Simulation summary

When TaNb2GaB4 [P-6m2, #187] is calculated with r2SCAN, the heat of formation is -0.71 eV per atom. When CaPbTi2O6 [Cmc21] is calculated with r2SCAN, the heat of formation is -2.96 eV per atom. We ran r2SCAN on Li2PdPt [Imm2, #44] and found that its heat of formation is -0.53 eV per atom. We ran r2SCAN+rVV10 on K2CdSiTe4 [I-42m, #121] and found that its heat of formation is -0.74 eV per atom. We ran r2SCAN+rVV10 on CsBiTe4 [P4/nbm, #125] and found that its heat of formation is -0.45 eV per atom. We ran r2SCAN on NpIr2Si2 [P4/nmm, #129] and found that its heat of formation is -1.03 eV per atom. We ran r2SCAN+rVV10 on KIBr2Cl2 [P21/m, #11] and found that its heat of formation is -0.83 eV per atom. When K2BiScO4 [C2/m, #12] is calculated with r2SCAN, the heat of formation is -2.17 eV per atom. When TlNbOF4 [P21/c] is calculated with r2SCAN+rVV10, the heat of formation is -2.95 eV per atom. When AlSnAsO6 [P312, #149] is calculated with HSE06, the heat of formation is -1.91 eV per atom. We ran r2SCAN on Ca5Ge3 [I4/mcm, #140] and found that its heat of formation is -0.73 eV per atom. We ran r2SCAN on Zr2CdC [P63/mmc] and found that its heat of formation is -0.63 eV per atom.